Calculated properties

formula	symmetry	case	theory	remark	result
PdNi5	P-3m1	-	MVS	-	density of states within about 0.2 eV of the Fermi level 1.597 states/eV per atom; spin polarisation near the Fermi level -81.56 %; largest spin moment on one atom 0.797 μB
PtAu4Ag intermetallic	No. 36	(010) facet, 7.4 Å film	DFT-HSE06	doubtful: the cells may differ in a second way, such as a distortion that only some of them made, so their differences needn't come from the stated change	density of states within about 0.2 eV of the Fermi level 0.306 states/eV per atom
FeCoNi2 intermetallic	No. 164	-	DFT-PBEsol	-	density of states within about 0.2 eV of the Fermi level 1.053 states/eV per atom; mean Fermi velocity 2.918 10⁵ m/s; spin polarisation near the Fermi level -61.24 %; shear modulus (Hill average) 92.47 GPa; Young's modulus (Hill average) 242.7 GPa; elastic constant C11 340.6 GPa
Pt3Ag2 intermetallic	No. 164	(0001) facet, 11.8 Å film	DFT-HSE06	-	density of states within about 0.2 eV of the Fermi level 0.298 states/eV per atom